DFT results

At the r2SCAN+rVV10 level, Mo(CO)6 adsorbed on bare Mo(110) surface (simulation cell cross-section 1.12 nm²) (remark: the adsorbed molecule has a nearly broken bond) shows an interatomic distance of the closest molecule–surface molybdenum–molybdenum pair of 2.69 Å.